Calculated properties

Hf2Te2Se5S3 in P1 / SCAN (remark: doubtful: it includes the strain energy of another functional's geometry) / energy of mixing from HfTeSe4 and HfTeS4 in the C2/m structure: -4.541 meV/atom